According to r2SCAN+rVV10, I4/m Nb4N5(001) on Im-3m W(100) has a work of separation of 5.99 J/m², a shortest distance across of 2.00 Å and a contact potential of -1.20 eV.

At the r2SCAN+rVV10 level, P4/nmm SrHBr(001) on P63mc CdSe(10-10) shows a work of separation of 0.273 J/m², a shortest distance across of 3.42 Å and an interface dipole of -0.0155 eV.

At the r2SCAN+rVV10 level, cubic GaP (111)B on a trigonal SrMg2As2 (0001) substrate, lattice match 2 shows a work of separation of 1.36 J/m², a shortest distance across of 2.50 Å and an interface dipole of 1.77 eV.

According to r2SCAN+rVV10, Fm-3m Ag(100) on Pnma BeAl2O4(010) (remark: this method failed a lab check: work of separation) has a work of separation of 0.797 J/m².

At the r2SCAN+rVV10 level, monoclinic As2Te3 (201) on a tetragonal HfO2 (001) substrate shows a work of separation of 0.291 J/m², a shortest distance across of 2.84 Å and an interface dipole of -0.469 eV.

According to r2SCAN+rVV10, hexagonal Pt2Si3 (0001) on a CsCl-type ThTe (110) substrate has a work of separation of 2.12 J/m², a shortest distance across of 2.80 Å and a contact potential of 1.85 eV.

According to r2SCAN+rVV10, hexagonal MoSe2 (0001) on a hexagonal ZnO (0001)B substrate, lattice match 2 has a work of separation of 0.642 J/m² and a shortest distance across of 2.74 Å.

At the r2SCAN+rVV10 level, Ia-3 Sc2O3(110) on Pmmn CrSBr(001) shows a work of separation of 0.413 J/m², a shortest distance across of 2.95 Å and an interface dipole of -0.180 eV.